Within DFT-HSE06, interstitial H near the interface of SiO2 on the polar faces of 4H-SiC (model 3) (1.2 Å into the amorphous SiO2 from interface 1, the Si face, (0001), of 4H-SiC against SiO2, bonded to 1 C at charge +1, bonded to 1 Si at charge -1) (remark: one site in one model; this method missed its lab check) is found to have an effective correlation energy U (charge 0) of 0.96 eV.